Computed values

## NiCp(NO) adsorbed on Ni/Si-terminated NiSi(111) precovered with 1.9 (Cp) per nm², 1.54 nm² surface supercell
rev-vdW-DF2 results
Ni-N bond length within the adsorbate: 2.06 Å
N-O bond length within the adsorbate: 1.48 Å